Calculated properties

sodium bromide (100) [Fm-3m]/potassium cuprate(III) (010) [Cmcm] heterojunction; r2SCAN+rVV10 with HSE06 band edges; valence-band offset (NaBr minus KCuO2) -1.90 eV; conduction-band offset (NaBr minus KCuO2) 0.497 eV
tin (101) [I4_1/amd] grown on tantalum nitride (11-20) [P-6m2]; r2SCAN+rVV10; work of separation 2.49 J/m2; shortest film–substrate distance 2.18 Å; V_CPD -0.539 eV
tantalum (110) [Im-3m] on top of silver oxide (110) [Pn-3m]; r2SCAN+rVV10 with HSE06 band edges (remark: this method failed a lab check: a barrier's change between two metals on one substrate); Schottky barrier height for electrons 0.000628 eV; Schottky barrier height for holes 1.03 eV
Ni3Sn4 (001) [C2/m] grown on zinc selenide (100) [F-43m]; r2SCAN+rVV10; shortest film–substrate distance 2.39 Å; interfacial dipole energy -0.165 eV
ordered Mg0.5Cd0.5O (R-3m), element: O; DFT (r2SCAN); average O 1s screening shift 1.39 eV
MoPb on amorphous Al2O3; DFT (r2SCAN) (remark: a learned potential made the glass; this method failed a lab check: effective work function on HfO₂); eWF 4.21 eV
calcium bromide (010) [Pnnm] grown on potassium auride oxide (110) [Pm-3m]; r2SCAN+rVV10; work of separation 0.134 J/m2; shortest film–substrate distance 3.36 Å; interfacial dipole energy 0.942 eV
single-layer titanium trisulfide contacted by PtTe; r2SCAN+rVV10; energy per unit area to separate the interface into unrelaxed slabs 0.369 J/m2; vertical distance between the monolayer and the surface 3.24 Å; contact work function 4.78 eV; sheet-induced vacuum level shift 0.281 eV
ruthenium (0001) [P6_3/mmc] grown on Mo3Al2C (100) [P4_132]; r2SCAN+rVV10; work of separation 4.59 J/m2; shortest film–substrate distance 2.07 Å; V_CPD 0.837 eV
P-3m1 MgAl2C2(10-11) on F-43m ZnS(110); r2SCAN+rVV10 with HSE06 band edges; valence-band offset (MgAl2C2 minus ZnS) 1.75 eV; conduction-band offset (MgAl2C2 minus ZnS) 0.871 eV
silver indium oxide (01-12) [R-3m]/hafnium diselenide (0001) [P-3m1] heterojunction; r2SCAN+rVV10 with HSE06 band edges; valence-band offset (AgInO2 minus HfSe2) -0.137 eV; conduction-band offset (AgInO2 minus HfSe2) 0.482 eV
gallium arsenide (110) [F-43m] grown on barium stannate (110) [Pm-3m]; r2SCAN+rVV10; work of separation 1.42 J/m2; shortest film–substrate distance 1.93 Å; interfacial dipole energy 0.837 eV
copper (001) on top of barium oxide (001); r2SCAN+rVV10; interface distance d_int 2.46 Å
molybdenum ditelluride (0001) [P6_3/mmc] grown on zinc fluoride (100) [P4_2/mnm]; r2SCAN+rVV10; work of separation 0.287 J/m2; shortest film–substrate distance 3.20 Å; interfacial dipole energy -0.320 eV
zinc sulfide (100) [F-43m]/Rb2Se3 (010) [Cmc2_1] heterojunction; r2SCAN+rVV10 with HSE06 band edges; valence-band offset (ZnS minus Rb2Se3) -1.13 eV; conduction-band offset (ZnS minus Rb2Se3) 0.729 eV
Cu2CdSnTe4 (101) [I-42m]/zirconia (101) [P4_2/nmc] heterojunction; r2SCAN+rVV10 with HSE06 band edges; valence-band offset (Cu2CdSnTe4 minus ZrO2) 4.00 eV; conduction-band offset (Cu2CdSnTe4 minus ZrO2) -1.18 eV
RbDyS2 (10-14) [R-3m] grown on indium arsenide (110) [F-43m]; r2SCAN+rVV10; work of separation 0.498 J/m2; shortest film–substrate distance 2.63 Å; interfacial dipole energy -1.28 eV
molybdenum trioxide (100) [Pnma] grown on antimony trisulfide (100) [Pnma]; r2SCAN+rVV10; work of separation 0.221 J/m2; shortest film–substrate distance 3.03 Å; interfacial dipole energy 1.13 eV
PtCoO2 (0001) [R-3m] on top of Si2CN4 (100) [Aea2]; r2SCAN+rVV10 with HSE06 band edges (remark: this method failed a lab check: a barrier's change between two metals on one substrate); Schottky barrier height for electrons 3.34 eV; Schottky barrier height for holes 2.43 eV
AlGa3N4 (010) [Cm] [wurtzite (11-20)] grown on zirconium silicate (110) [I4_1/amd]; r2SCAN+rVV10; work of separation 1.15 J/m2; shortest film–substrate distance 1.74 Å; interfacial dipole energy -0.0927 eV
V8N (100) [P4_2/mnm] on top of copper gallium telluride (110) [I-42d]; r2SCAN+rVV10 with HSE06 band edges (remark: this method failed a lab check: a barrier's change between two metals on one substrate); Schottky barrier height for electrons 0.361 eV; Schottky barrier height for holes 0.839 eV
lanthanum borate (011) [Pnma] grown on ScAlN2 (100) [Pmc2_1] [wurtzite (11-20)], lattice match 2; r2SCAN+rVV10; work of separation 1.52 J/m2; shortest film–substrate distance 2.10 Å; interfacial dipole energy -1.11 eV
barium oxide (100) [Fm-3m]/zinc tin phosphide (110) [I-42d] heterojunction, lattice match 2; r2SCAN+rVV10 with HSE06 band edges; valence-band offset (BaO minus ZnSnP2) -0.579 eV; conduction-band offset (BaO minus ZnSnP2) 0.930 eV
RbYS2 (10-14) [R-3m]/AlInAs2 (100) [P-4m2] [zincblende (110)] heterojunction; r2SCAN+rVV10 with HSE06 band edges; valence-band offset (RbYS2 minus AlInAs2) -1.45 eV; conduction-band offset (RbYS2 minus AlInAs2) 0.368 eV
Ti2C (Pnma), partner: GaN(10-10), face: (1 0 0); DFT (r2SCAN); W_ad on GaN(10−10) (r2SCAN) 2.88 J/m2
single-layer tungsten disulfide contacted by tantalum (100); r2SCAN+rVV10 (remark: the sheet didn't stay whole); energy per unit area to separate the interface into unrelaxed slabs 2.43 J/m2; vertical distance between the monolayer and the surface 2.19 Å; contact work function 3.92 eV; sheet-induced vacuum level shift 0.568 eV
tricalcium tungstate (001) [P2_1/c]/strontium disulfide (112) [I4/mcm] heterojunction; r2SCAN+rVV10 with HSE06 band edges; valence-band offset (Ca3WO6 minus SrS2) -2.65 eV; conduction-band offset (Ca3WO6 minus SrS2) -0.409 eV
palladium (111) [Fm-3m] grown on magnesium molybdate (110) [C2/m]; r2SCAN+rVV10 (remark: this method failed a lab check: work of separation); work of separation 0.733 J/m2
manganese boride MnB2 (P6/mmm), spin-unpolarized; DFT (r2SCAN); formation energy 0.02 eV per atom [measured: MnB2 (P6/mmm): formation enthalpy -94.2 kJ/mol (298 K)]
NiAl(110) on NaF(110) (rock salt structure); r2SCAN+rVV10 with HSE06 band edges; Schottky barrier height for electrons 2.54 eV
ruthenium (10-10) [P6_3/mmc] grown on boron oxide (01-11) [P3_121]; r2SCAN+rVV10 (remark: this method failed a lab check: work of separation); work of separation 0.680 J/m2
single-layer gallium selenide contacted by gold (110); r2SCAN+rVV10; energy per unit area to separate the interface into unrelaxed slabs 0.596 J/m2; vertical distance between the monolayer and the surface 2.60 Å; contact work function 5.01 eV; sheet-induced vacuum level shift -0.863 eV